Calculated properties

We ran HSE06 hybrid DFT on a cobalt dopant on a lanthanum site (Co_La) in hexagonal lanthanum sesquioxide (charge +2, spin 3, about Cs symmetry, nucleus: La with 7 O at 2.32 to 2.77 Å, 3.38 Å from the atom with the most spin, mean of 2 alike) (remark: hardly checked against measurements for such a metal; a lower, rearranged state exists; the isotropic part lacks core polarization) and found that its A_iso(¹³⁹La) is 5.32 MHz and its axial component T of the ¹³⁹La A-tensor (A∥ = a_iso + 2T) is 1.59 MHz.

When La on Hf's site next to N on O's site in monoclinic HfO2 (space group P21/c) (charge -1, spin 1/2, on the O site with 4 Hf at a mean 2.20 Å, about C1 symmetry, nucleus: La with 6 O at 2.23 to 2.44 Å and 1 N at 2.42 Å, part of the defect, 2.42 Å from the atom with the most spin) is calculated with r2SCAN on HSE06 geometries (remark: this charge is never the stable one; the isotropic part lacks core polarization), the A_iso(¹³⁹La) is 189 MHz and the axial component T of the ¹³⁹La A-tensor (A∥ = a_iso + 2T) is 76.5 MHz.

When the lanthanum-hydrogen pair (La_Hf–H_i) in hafnium zirconate (HfZrO4) (space group Pc) (polar orthorhombic phase, Hf and Zr in alternate (001) planes, charge -1, spin 1/2, about C1 symmetry, nucleus: La with 8 O at 2.23 to 2.96 Å and 1 H at 2.46 Å, part of the defect, 3.43 Å from the atom with the most spin) is calculated with PBEsol on HSE06 geometries (remark: hardly checked against measurements for such a metal; this charge is never the stable one; the isotropic part lacks core polarization), the A_iso(¹³⁹La) is -3.28 MHz and the axial component T of the ¹³⁹La A-tensor (A∥ = a_iso + 2T) is 5.44 MHz.